First-principles data

ordered Sn0.75Ge0.25O in Cm, +2% uniaxial strain along [001] by DFT (LDA) -> computed VBM–CBM gap 0.6 eV
Pt5S7Se3 in P3m1, +1.6% uniaxial strain along [1-100] by WC -> computed VBM–CBM gap 0.0 eV
Ba2AuSbS4 in Pmmm, at 0.5 GPa by DFT-PBEsol -> computed VBM–CBM gap 0.0 eV
Ba2CdTeS6 in I4/m, at 4.5 GPa by vdW-DF-cx -> computed VBM–CBM gap 0.0 eV